Relaxed structures from a DFT study of Na on Zn's site at the Zn core of the 30° Shockley partial in ZnSe (F-43m)

They can include metastable forms and reference structures, such as a clean host or a free molecule. Learned potentials proposed many of the starting structures, and made any amorphous part.

The defect in the dipole's cell (NaSe288Zn287, charge -1), relaxed in r2SCAN:
576
Lattice="21.4935 -19.6491 0.9503 20.2659 19.6491 -1.1305 0 0 16.0278" pbc="T T T"
Se 11.006 9.376 -0.537
Zn 27.239 10.261 -0.526
Se 27.235 12.69 -0.488
Se 15.689 6.11 -0.377
Zn 24.963 6.968 -0.417
Se 17.987 9.382 -0.378
Se 24.937 9.411 -0.432
Zn 13.328 10.179 -0.437
Zn 20.302 10.207 -0.378
Se 13.354 12.652 -0.434
Se 20.313 12.66 -0.358
Zn 15.684 13.454 -0.363
Zn 22.631 13.497 -0.39
Zn 22.729 3.68 -0.266
Se 22.666 6.129 -0.348
Zn 18.002 6.923 -0.344
Se 22.666 15.946 -0.323
Zn 18.075 16.755 -0.273
Se 20.438 2.853 -0.241
Zn 20.609 0.405 -0.08
Se 25.201 -0.431 -0.035
Zn 13.694 0.389 -0.032
Se 16.161 -3.695 0.146
Se 23.106 -3.691 0.099
Zn 18.448 -2.868 0.085
Zn 25.418 -2.883 0.117
Se 27.864 -6.952 0.25
Se 30.187 -3.619 0.221
Se 13.917 -6.971 0.327
Zn 30.183 -6.112 0.32
Zn 11.545 -2.867 0.286
Zn 9.29 -6.149 0.537
Se 9.271 -3.733 0.61
Zn 32.539 -2.914 0.571
Se 37.236 -3.731 0.661
Zn 4.725 -2.852 0.743
Se 32.77 -0.408 0.823
Se 39.703 -0.432 0.804
Se 4.808 -0.403 0.851
Zn 2.544 0.428 0.948
Zn 37.428 0.418 0.859
Zn 9.392 0.278 1.047
Se 37.577 2.865 1.044
Zn 5.123 3.676 1.189
Zn 33.075 3.759 1.171
Se 33.061 6.184 1.252
Se 9.817 2.761 1.364
Se 30.743 3.009 1.426
Zn 7.519 6.897 1.398
Se 12.164 6.044 1.536
Zn 28.404 7.035 1.458
Se 28.402 9.46 1.47
Zn 26.085 13.511 1.529
Zn 30.772 0.643 1.627
Zn 12.172 3.535 1.59
Zn 26.175 3.712 1.644
Se 26.127 6.154 1.589
Zn 14.478 6.881 1.613
Se 14.492 9.358 1.574
Se 21.466 9.393 1.624
Zn 16.812 10.178 1.623
Zn 23.774 10.226 1.577
Se 16.839 12.642 1.639
Se 23.773 12.668 1.604
Se 16.955 2.848 1.727
Zn 19.252 3.665 1.749
Se 19.186 6.12 1.666
Zn 21.491 6.942 1.652
Zn 19.161 13.472 1.652
Se 19.213 15.93 1.721
Zn 21.54 16.775 1.695
Se 23.9 2.86 1.752
Se 21.769 -0.423 1.949
Zn 17.146 0.397 1.919
Zn 24.045 0.416 1.941
Se 14.879 -0.429 1.973
Se 28.697 -0.418 1.963
Se 24.253 -16.767 2.101
Zn 19.636 -15.948 2.124
Se 19.623 -3.688 2.1
Se 26.637 -3.676 2.147
Zn 14.972 -2.872 2.138
Zn 21.924 -2.874 2.089
Se 19.701 -13.497 2.202
Se 26.66 -13.504 2.222
Zn 22.025 -12.675 2.185
Se 22.041 -10.218 2.208
Zn 17.408 -9.398 2.244
Zn 24.363 -9.409 2.225
Se 17.38 -6.955 2.227
Se 24.353 -6.947 2.192
Zn 19.684 -6.137 2.179
Zn 26.675 -6.147 2.235
Zn 28.967 -2.895 2.196
Zn 15.111 -12.658 2.279
Se 29.018 -10.263 2.317
Se 15.099 -10.223 2.322
Se 31.349 -6.953 2.347
Zn 12.747 -6.139 2.331
Se 12.702 -3.72 2.284
Zn 31.337 -9.441 2.401
Zn 10.457 -9.391 2.475
Se 10.444 -6.967 2.525
Zn 33.684 -6.181 2.511
Se 33.729 -3.7 2.576
Zn 8.134 -2.826 2.623
Se 5.828 -3.709 2.73
Zn 36.082 -2.911 2.66
Se 36.235 -0.441 2.834
Zn 40.865 0.417 2.815
Se 1.384 -0.415 2.943
Zn 6.019 0.368 2.86
Zn 33.997 0.468 2.861
Se 8.227 -0.466 2.975
Zn 36.474 3.713 3.064
Se 6.264 2.842 3.192
Se 34.15 2.89 3.173
Zn 31.91 7.009 3.274
Zn 8.665 3.505 3.381
Zn 29.556 3.818 3.447
Se 8.672 6.033 3.405
Se 29.587 6.228 3.443
Zn 10.988 6.876 3.516
Se 11.002 9.367 3.467
Zn 27.236 10.262 3.484
Se 27.234 12.689 3.52
Se 13.432 2.798 3.634
Se 15.687 6.102 3.626
Zn 24.957 6.97 3.594
Se 17.987 9.379 3.628
Se 24.935 9.411 3.576
Zn 13.325 10.177 3.566
Zn 20.301 10.205 3.629
Se 13.352 12.653 3.57
Se 20.314 12.659 3.65
Zn 15.682 13.458 3.64
Zn 22.631 13.497 3.617
Se 27.333 2.882 3.671
Zn 15.726 3.636 3.704
Zn 22.727 3.685 3.745
Se 22.662 6.132 3.661
Zn 17.998 6.919 3.661
Se 22.668 15.945 3.686
Zn 18.072 16.757 3.73
Se 20.438 2.853 3.768
Se 11.442 -0.513 3.857
Se 18.318 -0.42 3.943
Zn 20.599 0.405 3.935
Zn 27.488 0.455 3.932
Se 25.239 -0.426 3.955
Zn 13.65 0.323 3.98
Se 20.769 -16.778 4.12
Zn 23.105 -15.949 4.106
Se 23.118 -3.685 4.105
Zn 18.441 -2.868 4.093
Zn 25.431 -2.884 4.132
Se 23.172 -13.49 4.185
Zn 18.56 -12.669 4.213
Zn 25.506 -12.684 4.219
Se 18.565 -10.22 4.243
Se 25.528 -10.216 4.235
Zn 20.881 -9.403 4.212
Se 20.86 -6.95 4.185
Zn 16.208 -6.131 4.231
Zn 23.174 -6.142 4.188
Se 16.152 -3.691 4.151
Se 30.201 -3.632 4.25
Se 16.242 -13.494 4.275
Zn 13.938 -9.399 4.333
Zn 27.859 -9.421 4.302
Se 13.912 -6.968 4.328
Se 27.862 -6.942 4.256
Zn 30.188 -6.13 4.335
Zn 11.561 -2.847 4.324
Se 11.624 -10.213 4.459
Zn 9.285 -6.135 4.548
Se 9.27 -3.725 4.608
Zn 32.551 -2.915 4.579
Se 37.229 -3.725 4.661
Zn 4.725 -2.852 4.753
Se 32.759 -0.415 4.839
Se 39.688 -0.43 4.802
Se 4.81 -0.403 4.872
Zn 37.408 0.413 4.853
Zn 2.547 0.428 4.957
Se 37.581 2.861 5.056
Zn 5.112 3.681 5.18
Zn 33.075 3.788 5.204
Se 33.061 6.205 5.27
Zn 30.734 0.667 5.426
Se 9.898 2.767 5.437
Se 30.746 3.033 5.45
Zn 7.513 6.912 5.374
Se 12.183 6.088 5.542
Zn 28.413 7.021 5.463
Se 28.405 9.447 5.471
Zn 26.09 13.519 5.534
Zn 12.206 3.605 5.588
Se 26.13 6.154 5.594
Zn 14.5 6.9 5.618
Se 14.499 9.372 5.578
Se 21.465 9.396 5.632
Zn 16.818 10.186 5.628
Zn 23.773 10.231 5.585
Se 16.84 12.649 5.642
Se 23.777 12.675 5.612
Se 16.948 2.849 5.731
Zn 26.168 3.716 5.672
Se 19.182 6.121 5.673
Zn 21.486 6.945 5.661
Zn 19.162 13.475 5.657
Se 19.211 15.931 5.723
Zn 21.537 16.776 5.7
Zn 10.274 0.278 5.765
Se 23.899 2.856 5.757
Zn 19.246 3.667 5.756
Se 21.784 -0.42 5.949
Zn 17.143 0.4 5.933
Zn 24.066 0.412 5.942
Se 14.879 -0.433 5.991
Se 28.704 -0.411 5.964
Se 24.247 -16.766 6.107
Zn 19.639 -15.947 6.132
Se 19.628 -3.685 6.103
Zn 21.93 -2.872 6.096
Se 19.7 -13.495 6.21
Se 26.657 -13.5 6.222
Zn 22.025 -12.674 6.193
Se 22.042 -10.216 6.216
Zn 24.365 -9.408 6.235
Se 17.382 -6.951 6.231
Se 24.355 -6.945 6.201
Zn 19.687 -6.133 6.185
Se 26.64 -3.676 6.161
Zn 14.98 -2.873 6.156
Zn 28.966 -2.895 6.217
Zn 15.116 -12.648 6.292
Se 29.017 -10.253 6.315
Se 15.1 -10.214 6.328
Zn 17.41 -9.394 6.251
Zn 12.75 -6.156 6.345
Zn 26.678 -6.149 6.25
Se 12.713 -3.736 6.301
Zn 31.341 -9.446 6.408
Se 31.353 -6.957 6.359
Zn 10.458 -9.401 6.48
Se 10.444 -6.977 6.526
Zn 33.687 -6.178 6.52
Se 33.731 -3.698 6.584
Zn 8.164 -2.857 6.642
Se 5.842 -3.697 6.738
Zn 36.084 -2.904 6.669
Se 36.229 -0.436 6.838
Zn 40.862 0.419 6.811
Se 1.378 -0.415 6.944
Se 8.215 -0.438 6.902
Zn 5.984 0.444 6.869
Zn 33.978 0.462 6.888
Zn 36.47 3.712 7.073
Se 6.276 2.885 7.189
Se 34.147 2.888 7.185
Zn 31.906 7.015 7.299
Zn 8.673 3.622 7.367
Se 8.666 6.103 7.399
Zn 29.56 3.811 7.491
Se 29.586 6.226 7.453
Zn 11 6.887 7.532
Se 11.006 9.375 7.479
Zn 27.236 10.262 7.484
Se 27.234 12.691 7.523
Se 13.444 2.829 7.639
Se 15.689 6.111 7.637
Zn 24.957 6.971 7.602
Se 17.987 9.383 7.636
Se 24.936 9.412 7.58
Zn 13.329 10.179 7.575
Zn 20.301 10.208 7.638
Se 13.356 12.652 7.575
Zn 15.684 13.46 7.646
Zn 22.63 13.498 7.624
Se 27.333 2.883 7.682
Zn 15.747 3.648 7.718
Se 22.662 6.131 7.665
Zn 18.001 6.924 7.671
Se 20.313 12.661 7.656
Se 22.666 15.946 7.691
Zn 18.075 16.757 7.735
Se 20.436 2.853 7.772
Zn 22.725 3.683 7.752
Se 11.451 -0.467 7.936
Se 18.328 -0.42 7.947
Zn 20.609 0.406 7.938
Se 25.249 -0.423 7.959
Zn 13.692 0.389 7.983
Zn 27.505 0.457 7.96
Se 20.772 -16.776 8.127
Zn 23.107 -15.947 8.116
Se 23.122 -3.682 8.113
Zn 18.448 -2.868 8.099
Se 23.175 -13.488 8.192
Zn 18.56 -12.668 8.222
Zn 25.512 -12.686 8.228
Se 18.565 -10.219 8.25
Se 25.531 -10.218 8.243
Zn 20.881 -9.401 8.219
Se 20.861 -6.947 8.192
Zn 16.212 -6.135 8.238
Zn 23.175 -6.139 8.196
Se 16.161 -3.695 8.16
Zn 25.435 -2.879 8.15
Se 16.242 -13.493 8.284
Zn 13.939 -9.402 8.345
Zn 27.864 -9.428 8.314
Se 13.916 -6.972 8.34
Se 27.866 -6.947 8.267
Zn 30.189 -6.123 8.346
Se 30.205 -3.626 8.261
Zn 11.544 -2.867 8.299
Se 11.623 -10.207 8.47
Zn 9.29 -6.15 8.549
Se 9.271 -3.734 8.623
Zn 32.558 -2.898 8.593
Se 37.235 -3.725 8.664
Zn 4.724 -2.851 8.757
Se 39.706 -0.43 8.801
Zn 37.431 0.418 8.844
Se 4.809 -0.402 8.863
Se 32.778 -0.415 8.867
Zn 2.545 0.429 8.958
Zn 9.392 0.277 9.061
Se 37.583 2.866 9.061
Zn 5.123 3.676 9.202
Zn 33.076 3.778 9.23
Se 33.062 6.203 9.283
Se 9.817 2.76 9.378
Zn 7.519 6.898 9.411
Zn 30.763 0.666 9.514
Se 30.75 3.035 9.475
Zn 28.406 7.037 9.466
Se 28.402 9.462 9.473
Zn 26.084 13.511 9.543
Zn 12.172 3.535 9.605
Se 12.164 6.044 9.55
Se 26.128 6.155 9.599
Zn 14.478 6.883 9.628
Se 14.491 9.359 9.587
Se 21.465 9.393 9.639
Zn 16.81 10.18 9.636
Zn 23.774 10.226 9.593
Se 16.837 12.644 9.65
Se 23.772 12.669 9.618
Se 16.955 2.849 9.741
Zn 26.166 3.714 9.691
Se 19.186 6.12 9.68
Zn 21.491 6.942 9.67
Zn 19.159 13.474 9.665
Se 19.21 15.931 9.731
Zn 21.537 16.775 9.708
Se 23.895 2.855 9.761
Zn 19.253 3.666 9.765
Zn 17.146 0.398 9.933
Se 14.879 -0.428 9.987
Se 21.783 -0.421 9.953
Se 28.709 -0.407 9.973
Zn 24.068 0.409 9.95
Se 24.253 -16.766 10.113
Zn 19.637 -15.946 10.138
Se 19.626 -3.685 10.111
Zn 21.926 -2.871 10.102
Se 19.704 -13.494 10.215
Se 26.66 -13.504 10.235
Zn 22.027 -12.672 10.198
Se 22.043 -10.215 10.222
Zn 24.366 -9.406 10.241
Se 17.382 -6.951 10.24
Se 24.357 -6.943 10.207
Zn 19.687 -6.134 10.193
Se 26.647 -3.67 10.172
Zn 14.972 -2.871 10.152
Zn 28.982 -2.884 10.244
Zn 15.114 -12.65 10.305
Se 29.019 -10.263 10.33
Se 15.102 -10.215 10.338
Zn 17.411 -9.394 10.26
Zn 12.747 -6.138 10.345
Zn 26.679 -6.14 10.258
Se 12.702 -3.719 10.297
Zn 31.336 -9.439 10.418
Se 31.35 -6.954 10.369
Zn 10.457 -9.39 10.49
Se 10.444 -6.966 10.537
Zn 33.687 -6.182 10.525
Se 33.742 -3.715 10.583
Zn 8.133 -2.826 10.637
Se 5.827 -3.71 10.744
Zn 36.083 -2.903 10.67
Se 36.286 -0.442 10.826
Zn 40.866 0.416 10.818
Zn 6.017 0.368 10.874
Zn 34.035 0.436 10.921
Se 8.225 -0.467 10.988
Se 1.386 -0.415 10.952
Zn 36.456 3.709 11.081
Se 6.263 2.841 11.206
Se 34.153 2.885 11.203
Zn 31.901 7.02 11.308
Zn 8.664 3.504 11.394
Se 8.671 6.032 11.419
Se 29.578 6.255 11.448
Zn 29.558 3.838 11.521
Zn 10.987 6.876 11.531
Se 11.002 9.366 11.483
Zn 27.239 10.26 11.495
Se 27.235 12.688 11.532
Se 13.433 2.798 11.648
Se 15.687 6.103 11.641
Zn 24.964 6.967 11.612
Se 17.986 9.38 11.642
Se 24.938 9.41 11.589
Zn 13.324 10.177 11.581
Zn 20.3 10.206 11.644
Se 13.351 12.65 11.586
Zn 22.63 13.497 11.631
Se 27.331 2.881 11.683
Zn 15.727 3.637 11.718
Se 22.666 6.129 11.674
Zn 17.999 6.92 11.676
Se 20.312 12.66 11.664
Zn 15.68 13.457 11.653
Se 22.665 15.945 11.701
Zn 18.071 16.754 11.744
Se 20.44 2.852 11.781
Zn 22.732 3.679 11.762
Se 11.442 -0.511 11.871
Zn 20.606 0.404 11.942
Se 18.323 -0.419 11.954
Se 25.25 -0.418 11.957
Zn 13.651 0.324 11.994
Zn 27.535 0.45 11.998
Se 20.77 -16.778 12.132
Zn 23.105 -15.95 12.119
Se 23.113 -3.685 12.116
Zn 18.442 -2.867 12.105
Se 23.173 -13.49 12.198
Zn 18.563 -12.669 12.227
Zn 25.507 -12.684 12.232
Se 25.53 -10.217 12.248
Zn 20.881 -9.402 12.226
Se 20.859 -6.95 12.198
Zn 16.21 -6.128 12.244
Zn 23.173 -6.141 12.201
Se 16.153 -3.688 12.163
Zn 25.423 -2.872 12.151
Se 16.25 -13.494 12.291
Se 18.567 -10.22 12.256
Zn 13.939 -9.393 12.35
Zn 27.862 -9.417 12.315
Se 13.913 -6.962 12.343
Se 27.869 -6.942 12.271
Se 30.228 -3.608 12.277
Zn 11.562 -2.846 12.338
Zn 30.189 -6.09 12.35
Se 11.625 -10.199 12.475
Zn 9.286 -6.134 12.561
Se 9.27 -3.725 12.621
Zn 32.617 -2.827 12.586
Se 37.231 -3.729 12.672
Zn 4.724 -2.853 12.768
Se 32.79 -0.409 12.796
Se 39.714 -0.434 12.814
Se 4.807 -0.404 12.887
Zn 37.435 0.403 12.851
Zn 2.543 0.426 12.971
Se 37.584 2.854 13.067
Zn 5.111 3.68 13.195
Zn 32.993 3.795 13.218
Se 33.075 6.221 13.284
Se 30.731 3.022 13.424
Zn 7.512 6.912 13.387
Se 9.898 2.767 13.451
Zn 28.418 7.028 13.478
Se 28.404 9.456 13.487
Zn 26.091 13.516 13.548
Zn 12.205 3.605 13.602
Se 12.183 6.088 13.556
Se 26.135 6.151 13.609
Zn 14.499 6.901 13.632
Se 14.498 9.372 13.594
Se 21.467 9.394 13.645
Zn 16.817 10.186 13.642
Zn 23.776 10.229 13.599
Se 23.778 12.674 13.625
Se 16.95 2.849 13.745
Zn 26.182 3.705 13.691
Se 19.185 6.121 13.687
Zn 21.491 6.943 13.674
Se 16.839 12.649 13.658
Zn 19.16 13.475 13.672
Se 19.209 15.931 13.741
Zn 21.535 16.776 13.716
Zn 10.273 0.278 13.779
Se 23.904 2.852 13.773
Zn 19.249 3.665 13.769
Zn 17.147 0.4 13.945
Zn 24.068 0.403 13.942
Se 14.881 -0.431 14.004
Se 21.781 -0.422 13.959
Se 28.649 -0.429 13.978
Se 24.246 -16.767 14.121
Zn 19.636 -15.952 14.146
Se 19.624 -3.685 14.116
Zn 21.925 -2.873 14.106
Se 19.701 -13.5 14.223
Se 26.656 -13.501 14.236
Zn 22.024 -12.68 14.207
Se 22.037 -10.223 14.23
Zn 24.36 -9.419 14.248
Se 24.342 -6.96 14.214
Se 17.382 -6.949 14.244
Zn 19.687 -6.133 14.198
Se 26.605 -3.712 14.17
Zn 14.981 -2.871 14.17
Zn 28.9 -2.835 14.189
Zn 15.12 -12.641 14.303
Se 29.017 -10.255 14.328
Se 15.105 -10.207 14.342
Zn 17.413 -9.391 14.264
Zn 26.663 -6.166 14.259
Se 12.714 -3.733 14.315
Zn 31.338 -9.44 14.421
Se 31.351 -6.954 14.37
Zn 12.751 -6.153 14.36
Zn 10.458 -9.394 14.496
Se 10.444 -6.971 14.541
Zn 33.684 -6.177 14.535
Se 33.736 -3.707 14.607
Na 31.039 0.619 14.613
Zn 8.164 -2.858 14.656
Zn 36.084 -2.926 14.685
Zn 34.076 0.404 14.724
Se 5.843 -3.699 14.751
Zn 40.86 0.416 14.834
Se 36.305 -0.463 14.863
Se 8.214 -0.438 14.917
Zn 5.983 0.443 14.883
Se 1.378 -0.415 14.964
Zn 36.45 3.699 15.074
Se 34.142 2.849 15.169
Se 6.275 2.885 15.203
Zn 31.903 7.019 15.296
Zn 8.673 3.622 15.381
Zn 29.583 3.836 15.375
Se 8.665 6.103 15.413
Se 29.581 6.25 15.482
Zn 10.999 6.887 15.545
Se 13.444 2.829 15.653
Se 27.354 2.877 15.696
Zn 15.747 3.648 15.731
Se 11.452 -0.466 15.949
Zn 27.457 0.417 15.871
Se 18.328 -0.421 15.961
Se 20.77 -16.778 16.143
Zn 23.106 -15.95 16.131
Se 23.174 -13.491 16.207
Zn 18.558 -12.674 16.234
Zn 25.511 -12.689 16.242
Zn 20.877 -9.406 16.233
Se 20.855 -6.954 16.206
Zn 23.168 -6.146 16.208
Se 16.243 -13.503 16.294
Se 18.563 -10.224 16.263
Se 25.529 -10.222 16.257
Zn 27.863 -9.432 16.327
Zn 16.212 -6.134 16.252
Zn 13.939 -9.4 16.357
Se 11.624 -10.202 16.486
